First-principles data

We ran DFT (r2SCAN) on an O atom (bonded to 3 In and 1 Zn; 3.12 Å from the defect) at an O vacancy (charge +2; the missing O was bonded to 1 In and 3 Zn; nearest metals Zn at 2.1 Å, Zn at 2.1 Å, In at 2.5 Å, Zn at 2.8 Å and In at 3.3 Å) in amorphous In-Zn oxide (In:Zn = 1:3) (remark: not checked against measurements; a learned potential made the glass; without the cell's charged background, about 0.2 eV higher per unit of positive charge; with the core hole its sign may differ) and found that its initial-state contribution to the O 1s binding energy shift from the average over O atoms in the defect-free film is 0.42 eV and its O 1s BE shift (initial state only, same atom, defective minus pristine) is 0.13 eV.
When the etch step (*Ge)(*GeH)2GeH + I(g) → (*Ge)(*GeH)2Ge• + HI(g) (I• taking H) on Ge(110) surface with each topmost Ge atom bonded to one H atom (A_cell = 1.36 nm²) is calculated with HSE06-D3(BJ)//r2SCAN+rVV10 (remark: this method missed its lab check on barriers; a barrierless path may exist; a lower path may exist; no saddle was found; semilocal DFT tends to lower or remove radicals' barriers), the E_a (from the adsorbed state) is 0.48 eV.
We ran PBEsol on r2SCAN geometries on a single interstitial Ru atom in a-TiSi2O6 (q = -1, E_F = E_g/2 above the VBM, average of the lowest-energy sites of all cells) (remark: not checked against measurements; a learned potential made the glass) and found that its solution energy with respect to elemental bulk Ru is 5.58 eV and its solution energy relative to an isolated Ru atom is -2.18 eV.
We ran DFT (PBEsol) on Lu/F co-substituted anatase TiO2 with 1 Lu on the Ti sublattice and 1 F on the O sublattice per 16 f.u. (most stable arrangement identified, cell fully relaxed at 0 GPa) (remark: the same calculation in r2SCAN+rVV10 missed its lab check; the rutile cell can't hold a distortion that may lower it; these methods wrongly put other TiO2 phases below rutile) and found that its total energy with respect to the rutile phase is -55.9 meV per formula unit.
We ran DFT (r2SCAN) on zinc-blende Al0.75Sc0.25N co-doped with 4.17% Si on the cation sublattice and 4.17% C on the anion sublattice (fully relaxed Al34Sc12Si2C2N46 supercell, one special quasi-random structure) (remark: not checked against measurements) and found that its energy relative to the wurtzite-type (B4) structure is 94.0 meV per formula unit.
We ran DFT (PBEsol) on Li/Ta co-doped rocksalt AlN with 8.33% Li and 8.33% Ta on the cation sites (fully relaxed Al40Li4Ta4N48 supercell, one special quasi-random structure) (remark: the same calculation in r2SCAN+rVV10 missed its lab check) and found that its energy relative to the wurtzite-type (B4) structure is 21.3 meV per formula unit.
We ran r2SCAN on r2SCAN+rVV10 geometries on an F atom (bonded to Si; one of 2 alike) of intact adsorbed SiF2 on alpha-quartz SiO2(0001) bearing 9.7 geminal silanol groups per square nanometer (surface concentration Γ = 0.70 nm⁻²) and found that its Bader charge on F in the ground state is -0.87 e, its QTAIM charge of F in the presence of the core hole, including the hole's charge is -0.05 e, its increase in the adsorbate's Bader electron population with the core hole (an overestimate of the charge transfer) is 0.09 and its peak-to-peak variation of the initial-state fluorine 1s shift among like atoms is 0.30 eV.
When a shorted capacitor of tetragonal (P4mm) PbTiO3 (001) between Ni-ended NiAl(001) electrodes (16 cation planes thick, ending in TiO2 below and PbO above, CsCl-type NiAl strained to fit the film, abrupt single-domain model, polarized toward the top interface) is calculated with HSE06 band edges on the r2SCAN+rVV10 line-up (remark: this method missed its lab check), the electron Schottky barrier height with polarization pointing away from the interface is 1.50 eV, the conduction-band offset from the electrode Fermi level (P toward the interface) is 0.93 eV, the hole injection barrier at the electrode from which the polarization points away is 1.43 eV and the Φ_p (P pointing toward the interface) is 1.99 eV.
We ran r2SCAN+rVV10 on an isolated Rh adatom on Fe(100) (remark: this method missed its lab check on metal adatoms) and found that its E_b of the adatom relative to the free atom (negative = bound) is -5.931 eV.
When wurtzite AlN with 8.33% In and 8.33% Gd on the cation sublattice (fully relaxed Al40In4Gd4N48 supercell, one special quasi-random structure) is calculated with r2SCAN+rVV10 (remark: not checked against measurements), the unit-cell edge length a is 3.199 Å and the lattice parameter c is 5.105 Å.
We ran HSE06-D3(BJ)//r2SCAN+rVV10 on the reaction WF6 → WF5* + F* (dissociative adsorption) on pristine MgO(100) surface (in-plane supercell area 1.41 nm²) (remark: r2SCAN+rVV10 missed its lab check on barriers) and found that its E_a from the adsorbed state is 1.31 eV, its relative energy of the transition state (zero = separated reactants) is -1.05 eV and its E_a,rev is 2.28 eV.
When the Ru solute atom at the (111) surface of Rh (space group Fm-3m, No. 225) (fcc-site adsorption of atomic Ru on the terrace, line density 1 per 8.0 Å of step, non-reconstructed (332) vicinal face with close-packed B steps (triangular risers), 12.3 Å terrace width) is calculated with DFT (PBEsol), the local magnetic moment on Ru is 0.6 μ_B.
When a gain peak (mostly the rock of CH3 bonded to N; the highest in wavenumber of 3 such) in the infrared difference spectrum (after less before, reacting groups only, field normal to the surface, 20 cm-1 line width) of the step Hf(NMe2)4 → Hf(NMe2)3* + NMe2* on uncovered (0001) face of ruthenium (1.0 nm² per periodic cell) is calculated with r2SCAN+rVV10 (remark: such values missed their lab check in r2SCAN+rVV10; the product may have lower forms), the harmonic vibrational wavenumber ν̃ is 1269 cm^-1.
When a free-standing HfO2 slab (parent phase: polar orthorhombic Pca21, orientation: (001), cation layers: 6) (polar axis c, 1×2 cell, with 2 × (OH⁻ added on the positive face and H⁺ added on the negative face), doped with 1 N for O and 1 F for O per 52 Å² cell, dopants in the outermost cation layer at the polarization's positive face) is calculated with r2SCAN+rVV10 (remark: not checked against measurements; includes a lasting rearrangement of the host), the ΔE_sol for host + HF + NH3 → N-doped host + H2O is 0.181 eV per N.
When the reaction Ir(C2H4)2(Cp)* → Ir(C2H4)2* + (Cp)* on Ir(111) precovered with 5.0 O per nm² (slab cell with a surface area of 1.61 nm²) is calculated with rev-vdW-DF2 (remark: this method missed its lab check on clean surfaces' barriers; any barrier to entering the layer is left out; the saddle is mainly another motion than the bond's breaking), the TS energy vs. gas-phase reactant is -0.03 eV.
When the dissociation of SiCl4* into SiCl3* and Cl* on the Si-terminated (112) surface of tetragonal WSi2 precovered with 14.5 Si/nm² (slab cell with a surface area of 1.24 nm²) is calculated with r2SCAN+rVV10//rev-vdW-DF2 (remark: the same calculation in rev-vdW-DF2 missed its lab check on clean surfaces' barriers; the search may have missed a lower arrangement of the layer; the saddle is mainly another motion than the bond's breaking; the clean surface's value is doubtful; it binds differently on the clean surface), the difference in gas-referenced transition-state energy between the covered and clean surfaces (covered − clean) is -0.05 eV.
When a Ga atom (bonded to 4 O; 3.34 Å from the defect) at an O vacancy holding one H (charge -1; as H on metal; the missing O was bonded to 2 Ga and 1 Zn; nearest metals Zn at 1.7 Å, Ga at 1.7 Å, Ga at 2.1 Å, Zn at 3.4 Å and Ga at 3.5 Å) in amorphous Ga-Zn oxide (Ga:Zn = 1:1) is calculated with DFT (r2SCAN) (remark: not checked against measurements; a learned potential made the glass; metals trap two of the electrons; without the cell's charged background, about 0.2 eV higher per unit of positive charge; with the core hole its sign may differ), the initial-state contribution to the Ga 1s binding energy shift from the average over Ga atoms in the defect-free film is 0.11 eV and the Ga 1s BE shift (initial state only, same atom, defective minus pristine) is -0.01 eV.
When an O atom (neighbours In at 2.04 Å (which has 5 O), In at 2.10 Å (6 O), In at 2.20 Å (5 O), Zn at 2.40 Å (5 O)) in amorphous indium zinc oxide with an atomic In:Zn ratio of 1:2 (pristine structure from quench run 4, 1 eV line broadening, absolute energy scale set by the measured peak of ZnO) is calculated with r2SCAN with half a core hole (remark: not checked against measurements; a learned potential made the glass), the O K-edge absorption cross section at the 1st of 4 peaks is 0.90 Mb, the O K-edge XAS intensity at the top of peak 2 of 4 (as a cross section) is 0.77 Mb, the O K-edge XANES intensity at the top of peak 3 of 4 (as a cross section) is 0.93 Mb and the O K-edge absorption cross section at the 4th of 4 peaks is 0.46 Mb.
When an O atom (neighbours In at 2.11 Å (which has 6 O), In at 2.11 Å (6 O), In at 2.18 Å (6 O), In at 2.50 Å (5 O); 2.36 Å from the defect) at interstitial H (charge -1; as H on metal; nearest metals In at 1.8 Å, In at 2.3 Å, Ga at 2.4 Å, Ga at 2.6 Å and Ga at 2.9 Å) in amorphous indium gallium oxide with an atomic In:Ga ratio of 3:1 is calculated with DFT (r2SCAN) (remark: not checked against measurements; a learned potential made the glass; it may ionize in a larger cell; usually not the lowest form at this charge; without the cell's charged background, about 0.2 eV higher per unit of positive charge; with the core hole its sign may differ), the initial-state contribution to the O 1s binding energy shift from the average over O atoms in the defect-free film is -0.76 eV and the O 1s BE shift (initial state only, same atom, defective minus pristine) is -0.44 eV.
When a C atom (in CH3; bonded to 3 H, and to Ta of the surface) of reacted CH3F (split into CH3 (on Ta) and F (on Ta)) on bare cubic TaN(100), distorted (coverage 0.65 per nm²) is calculated with r2SCAN on r2SCAN+rVV10 geometries (remark: the thin slab distorts; the surface is metastable, as it has a lower form; other products may be lower), the Bader charge on C in the ground state is -0.46 e, the QTAIM charge of C in the presence of the core hole, including the hole's charge is -1.22 e and the increase in the adsorbate's Bader electron population with the core hole (an overestimate of the charge transfer) is 0.46.
When a self-supporting film (orientation (100), thickness 1.75 nm) of CoSi (space group P213, No. 198) (thickness: 32 atomic layers, both terminations: Co/Si, cut 0.87 Å above the next Co/Si layer, top-face adsorbate: H (ordered, 5.2 atoms/nm²), T: 300 K, current: in-plane <100> axis of higher conductance, projection: atomic spheres) is calculated with DFT (r2SCAN) (remark: magnetic here, unlike the bulk, perhaps spuriously; functionals differ widely on its moments), the fraction of the ballistic conductance carried by layer 24 from the top (Co) is 6.1 %, the fraction of the ballistic conductance carried by layer 25 from the top (Co) is 6.4 %, the fraction of the ballistic conductance carried by layer 26 from the top (Si) is 0.5 %, the fraction of the ballistic conductance carried by layer 27 from the top (Si) is 0.4 %, the fraction of the ballistic conductance carried by layer 28 from the top (Co) is 5.9 % and the fraction of the ballistic conductance carried by layer 29 from the top (Co) is 11.2 %.
When [Au(C2H8N2)(OH)](aq) (linear, singlet, ligand bound by 1 amine N; ligand, in any protonation state: ethylenediamine) is calculated with B3LYP-D4/C-PCM with no outer waters, the distance from the Au center to the coordinated amine nitrogen is 2.073 Å and the length of the Au–O(H) bond is 2.019 Å.
When the reaction Ta-N + HBr → Ta-Br + H-N of one molecule with one Ta-N bond in a-Ta3N5 (one representative bond of length 2.12 Å between the attacked Ta (bound to 6 N) and the departing N (bound to 4 Ta, at 88°, 99° and 171° to the bond)) is calculated with PBE0-D3(BJ) on r2SCAN+rVV10 geometries (remark: the same calculation in r2SCAN+rVV10 missed its lab check on reaction energies; a learned potential made the glass; other bonds change too; the search is unsure in glasses with a metal), the overall reaction energy from the free gas molecule and guest-free glass to the product (negative if downhill) is 1.54 eV.
We ran r2SCAN+rVV10 on a C atom (bonded to H and 2 C; C-C 1.38 to 1.43 Å) of intact adsorbed Pt(MeCp)Me3 on pristine GaAs(110) (surface concentration Γ = 0.74 nm⁻²) (remark: partly dissociated, with a bond stretched by over 18%) and found that its d(C–H) is 1.08 Å and its height above the topmost non-hydrogen atom of the adsorbate-free surface is 2.5 Å.
When the gas-phase dissociative ionization e⁻ + CH2NMe2 → NMe2⁺ (rearranged) + CH2 + 2 e⁻ (parent molecule: dimethylaminomethyl radical) is calculated with PBE0-D3(BJ)//ωB97X-D3(BJ) (remark: not checked against measurements), the thermochemical onset at 0 K is 9.95 eV.
When a Mg-for-In substitution in InAlP2 (space group P-4m2, No. 115) is calculated with DFT (r2SCAN), the d_min(Mg–P), q = 0 is 2.49 Å, the Mg off-site displacement, q = 0 is 0.04 Å, the d_min(Mg–P), q = -1 is 2.51 Å and the Mg off-site displacement, q = -1 is 0.01 Å.
We ran DFT (PBEsol) on Ti segregant at the N-terminated Ir(111)/TiN(111) coincidence interface (interfacial solute density of one atom per 1.02 nm², 16:13 surface cells in coincidence at 13.9°, TiN side strained by 0.8% and 0.8%) (remark: not checked against measurements; an idealized interface, with no sites tried inside the TiN) and found that its solute segregation energy to the lowest-energy site from a substitutional site in bulk Ir (negative if bound) is -1.84 eV.
When a periodically ordered alloy containing 1 Si_N per 8 N lattice sites in AlN (space group P63mc, No. 186) (B4 parent lattice, cell formula Al8N7Si, cell symmetry P3m1, total charge 0) is calculated with DFT (r2SCAN) (remark: good to about 1 Å³), the (V_alloy − V_host) per Si atom is 18.8 Å³.
When an O atom (neighbours Ga at 1.83 Å (which has 4 O), Zn at 1.96 Å (4 O), In at 2.18 Å (3 O); 3.1 Å from the defect) at an O vacancy holding one H (charge 0; as H on metal; the missing O was bonded to 2 In and 1 Zn; nearest metals In at 2.1 Å, Zn at 2.5 Å, In at 2.5 Å, Zn at 2.6 Å and Zn at 3.7 Å) in low-density amorphous InGaZnO4 (4.75 g/cm³) is calculated with DFT (r2SCAN) (remark: a learned potential made the glass; this form is never the stable one in HSE06), the s-projected atomic spin population (PAW sphere) is 0.009 electrons and the p-orbital spin population in the atom's PAW sphere is 0.062 electrons.
We ran r2SCAN on r2SCAN+rVV10 geometries on a slab model of the tetragonal Hf0.5Zr0.5O2 (101) surface (P42/nmc, free-standing, 6 cation layers) (indexed on a 3.6 × 3.6 × 5.2 Å cell, Hf and Zr in alternate planes, bare, doped with 1 Ce for Hf per 45 Å² cell, dopants in the second cation layer) (remark: the same calculation in r2SCAN+rVV10 missed its lab check) and found that its E_seg(Ce) vs. slab center, negative means segregation is favored is 0.039 eV per Ce.
We ran PBEsol on HSE06 geometries on a pair made of an Al vacancy and a Ga-for-Al substitution in theta-Al2O3 (charge -2, spin 1/2, on the Al site with 4 O at a mean 1.77 Å and the Al site with 4 O at a mean 1.77 Å, about C1 symmetry, nucleus: Al with 6 O at 1.84 to 1.97 Å, part of the defect, 3.54 Å from the atom with the most spin) (remark: the isotropic part lacks core polarization) and found that its a_iso(²⁷Al) is -1.86 MHz and its ²⁷Al dipolar hyperfine coupling b (A_∥ = a_iso + 2b) is 0.34 MHz.
When a Mn-for-B substitution in c-BN is calculated with DD-RSH-CAM (remark: this method missed its lab check on levels), the zero-phonon line (ZPL) for electron capture at q = 0 is 3.52 eV, the Franck–Condon shift for electron capture at charge 0 is 0.59 eV, the average phonon energy ⟨ħω⟩ for electron trapping at a defect of charge 0 is 134 meV, the lower-bound Huang-Rhys factor for capture of an electron by the defect with charge 0 is 4.4, the classical barrier for nonradiative electron capture in the 0 charge state is 3.60 eV and the E_em (radiative e⁻ capture, initial charge 0) is 2.93 eV.